Q: What does optB88-vdW give for ordered Sn$_{1.5}$Ge$_{0.5}$SiN$_{4}$ (Pm, No. 6) (+1.5% strain along the [010] axis, no transverse cell relaxation)?
A: The conduction-band effective mass is 0.22 m_e.